crystal & symmetry & method & DD-r²SCANH direct–fundamental gap difference E$_{g}$,dir − E$_{g}$ [eV] \\
\hline
Be$_{2}$(BO$_{3}$)F·H$_{2}$O & No. 1 & DD-r2SCANH & 0.00 \\
LiGaS2 & Pna21 & DD-r2SCANH with spin-orbit coupling & 0.00 \\
Ca$_{2}$Ti$_{5}$O$_{12}$ (calcium titanium oxide) & No. 2 & DD-r2SCANH & 0.26 \\
elpasolite Cs2NaScBr6 & Fm-3m & DD-r2SCANH with spin-orbit coupling & 0.00 \\
CuTe$_{2}$Cl & No. 14 & DD-r2SCANH with spin-orbit coupling & 0.29 \\
NaBaP & P-62m & DD-r2SCANH with spin-orbit coupling & 0.00 \\
KReO$_{2}$F$_{4}$ & No. 113 & DD-r2SCANH with spin-orbit coupling & 0.00 \\
Na$_{2}$Pb$_{2}$S$_{3}$ (sodium lead sulfide) & No. 199 & DD-r2SCANH with spin-orbit coupling & 0.10 \\
TlInTeSe & No. 8 & DD-r2SCANH with spin-orbit coupling & 0.15 \\
BeCN$_{2}$ & No. 119 & DD-r2SCANH & 0.51 \\
TlPt$_{2}$S$_{3}$ (thallium platinum sulfide) & No. 166 & DD-r2SCANH with spin-orbit coupling & 0.00 \\
rubidium hexachloroplatinate & Fm$\bar{3}$m & DD-r2SCANH with spin-orbit coupling & 0.00 \\
Mg2TaN3 & C2/m & DD-r2SCANH with spin-orbit coupling & 0.43 \\
Sr$_{2}$SiO$_{3}$Br$_{2}$ & No. 87 & DD-r2SCANH with spin-orbit coupling & 0.00 \\
antifluorite Li$_{2}$Te & - & DD-r2SCANH with spin-orbit coupling & 0.90 \\
Rb$_{2}$SrS$_{4}$ (rubidium strontium sulfide) & No. 122 & DD-r2SCANH with spin-orbit coupling & 0.28 \\
RaAgSeF & No. 67 & DD-r2SCANH with spin-orbit coupling & 0.02 \\
Pb$_{2}$SnF$_{6}$ (lead tin fluoride) & No. 44 & DD-r2SCANH with spin-orbit coupling & 0.09 \\
ilmenite-type ZnGeO$_{3}$ & No. 148 & DD-r2SCANH with spin-orbit coupling & 0.19 \\
CaC$_{2}$ (calcium carbide) & No. 139 & DD-r2SCANH & 1.17 \\
NaCl-type SrTe & - & DD-r2SCANH with spin-orbit coupling & 0.85 \\
LaI$_{3}$ (lanthanum iodide) & No. 63 & DD-r2SCANH with spin-orbit coupling & 0.32 \\
scheelite-type AgTcO$_{4}$ & No. 88 & DD-r2SCANH with spin-orbit coupling & 0.17 \\
Rb$_{2}$NiCl$_{6}$ (rubidium nickel chloride) & No. 225 & DD-r2SCANH with spin-orbit coupling & 0.05 \\